First-principles data

Within DFT-r2SCAN, amorphous Si60B23Al17 oxynitride with 35% N (remark: a learned potential made the glass) is found to have a static dielectric constant of 5.672.